Calculated properties

Within r2SCAN meta-GGA, Ba$_2$AlUS$_6$ in #225 is found to have a mean electron effective mass of 2.10 m_e.